{"compound": "CHF3 adsorbed on bare Ge(100), with buckled dimers (p(2×2))", "system": "coverage 0.78 per nm², intact", "method": "r2SCAN+rVV10", "shortest nonbonded distance from adsorbate F to surface Ge [Å]": 3.07, "largest change in C-F bond length on adsorption [Å]": 0.009, "largest change in C-H bond length on adsorption [Å]": -0.001}